DFT results

According to rev-vdW-DF2, the band of the bend of OH bonded to Si (mixed with the Si-O stretch of OH bonded to Si; motion of the slab's own bonds; the lower in wavenumber of 2 such; one mode per cell) at the reacting site before the step Hf-O-H* + ZnEt2 → Hf-O-ZnEt* + C2H6 (earlier: HfCl4 binds at O-H and loses Cl as HCl, then H2O replaces the grafted group's Cl with OH, releasing HCl (three times)) on α-cristobalite SiO2(101) surface with 4.9 single silanol groups per nm² (cell area 1.6 nm²) (remark: not checked against measurements) has an infrared intensity (per cell, field normal to the surface) of 67 km/mol.